First-principles data

According to MACE-MPA-0 (machine-learned potential), ordered CdSe0.125Te0.875 in R3m has a mean atomic volume of 36.0 Å³ per atom.
At the OFR2 level, InGa2NAs2 in P3m1 shows a DOS within ~0.4 eV of E_F of 0.132 states/eV per atom.
According to PBEsol, AmBi in R-3m has a mean atomic volume of 32.4 Å³ per atom.
According to r2SCAN+D4, In3Ga3NP4As in P1 has a mean atomic volume of 21.2 Å³ per atom.
According to SCAN+rVV10, ordered PbCuCrTe0.5S2.5 in Pm (remark: doubtful: it includes the strain energy of another functional's geometry) has a heat of formation of -0.56 eV per atom.
At the r²SCAN level, Co3Cu3Sn2 in Pm (remark: doubtful: the cell isn't fully relaxed) shows a heat of formation of 0.16 eV per atom.
According to r²SCAN, Cs2TlAlCl6 in Fm-3m has a B_0 of 23 GPa.
According to r2SCAN50, Cs2AgCuTe2 in P-6m2 has a calculated min. direct gap of 3.681 eV.